Simulation summary

Crystal  Space group  Case  Theory  Result
CdAl4Sb4S  R3m  CB electrons  HSE06 with spin–orbit coupling  Seebeck coefficient at 900 K (doping 1e+18 per cm³) -444 μV/K; Seebeck coefficient at 900 K (doping 1e+19 per cm³) -254 μV/K; Seebeck coefficient at 900 K (doping 1e+20 per cm³) -121 μV/K
Sb2S3  P-1  CB electrons  HSE06 with spin–orbit coupling  Seebeck coefficient at 900 K (doping 1e+18 per cm³) -627 μV/K; Seebeck coefficient at 900 K (doping 1e+19 per cm³) -430 μV/K; Seebeck coefficient at 900 K (doping 1e+20 per cm³) -240 μV/K; Seebeck coefficient at 900 K (doping 1e+21 per cm³) -90 μV/K